Task: estimate the ωB97M-V//r²SCAN+rVV10 result for the reaction O-[C3H9Si]* + GaCl3 → O-GaCl2* + [C3H9Si]Cl at a full inhibitor layer of (dimethylamino)trimethylsilane (bound by SiMe3(NMe2) + H* → SiC3H9* + C2H7N; 2.5 per nm²) on amorphous HfO2 with 6.7 OH/nm² (simulation cell cross-section 1.19 nm²) (remark: not checked against measurements; one patch of a glass that a learned potential made).
Answer: ETS − E(separated reactants) -0.08 eV, energy barrier with respect to the adsorbed state 2.01 eV, ΔE_rxn (separated reactants → adsorbed products) -1.50 eV and reaction energy including product desorption, relative to the separated reactants -1.08 eV

Q: What does rev-vdW-DF2//r²SCAN+rVV10 give for the reaction [C4H9S]* + Hf(OtBu)4 → OtBu* + [C4H9S]Hf(OtBu)3 (Hf(OtBu)4 = tetrakis(tert-butoxo)hafnium) at a full inhibitor layer of butanethiol (bound by BuSH → C4H9S* + ½ H2; 6.1 per nm²), less one molecule per cell, on clean W(110) (simulation cell cross-section 1.48 nm²) (remark: not checked against measurements; from a constrained structure, not a true saddle; the reference layer relaxed to a lower form)?
A: The ETS − E(separated reactants) is 8.25 eV and the energy barrier with respect to the adsorbed state is 9.12 eV.

Task: estimate the optB88-vdW//r²SCAN+rVV10 result for the reaction Ru(EtCp)2 → C14H17Ru* + H* (by C-H scission; Ru(EtCp)2 = bis(ethylcyclopentadienyl)ruthenium) at a full inhibitor layer of (dimethylamino)trimethylsilane (bound by SiMe3(NMe2) → SiC5H14N* + ½ H2; 1.9 per nm²) on bare Cu(110) (1.08 nm² cell) (remark: not checked against measurements).
Answer: ETS − E(separated reactants) 1.13 eV, energy barrier with respect to the adsorbed state 2.13 eV, increase in TS energy caused by the inhibitor, relative to the uninhibited surface, each at its best site 1.21 eV and ΔE_rxn (separated reactants → adsorbed products) 0.26 eV

Q: What does r²SCAN+rVV10 give for the reaction [C4H9S]* + CCTBA → [C4H9S]Co2(CO)5(C6H10)* + CO (CCTBA = dicobalt hexacarbonyl tert-butylacetylene) at a full inhibitor layer of butanethiol (bound by BuSH → C4H9S* + ½ H2; 5.6 per nm²) on bare TiN(100) surface (simulation cell cross-section 1.78 nm²) (remark: not checked against measurements; from a constrained structure, not a true saddle; the reference layer relaxed to a lower form)?
A: The ETS − E(separated reactants) is 5.66 eV.

Task: estimate the ωB97M-V//r²SCAN+rVV10 result for the reaction O-H* + Ru(acac)2(CO)2 → O-Ru(acac)(CO)2* + Hacac (Ru(acac)2(CO)2 = bis(acetylacetonato)dicarbonylruthenium) at a full inhibitor layer of acetic acid (bound by AcOH + OH* → C2H3O2* + H2O; 0.7 per nm²) on methyl-terminated amorphous SiO2 with residual OH (2.8 Si-CH3 and 1.4 OH per nm²), a model of SiOCH (simulation cell cross-section 1.45 nm²) (remark: not checked against measurements; from a constrained structure, not a true saddle; one patch of a glass that a learned potential made; the slab may have a lower form; the top may be a constrained point on the way into the layer).
Answer: ETS − E(separated reactants) 0.88 eV and increase in TS energy caused by the inhibitor, relative to the uninhibited surface, each at its best site 0.68 eV

Q: What does r²SCAN+rVV10 give for the reaction Ru(tmm)(CO)3 → Ru(tmm)(CO)2* + CO* (Ru(tmm)(CO)3 = tricarbonyl(trimethylenemethane)ruthenium) at a full inhibitor layer of 1-hexene (bound by BuCHCH2 → C6H11* + ½ H2; 4.4 per nm²) on clean Ru(0001) (simulation cell cross-section 1.57 nm²) (remark: not checked against measurements; an unconfirmed saddle; the inhibitors move aside, over an unknown barrier; the top may be a constrained point on the way into the layer)?
A: The ETS − E(separated reactants) is -0.01 eV, the energy barrier with respect to the adsorbed state is 0.55 eV and the increase in TS energy caused by the inhibitor, relative to the uninhibited surface, each at its best site is 3.93 eV.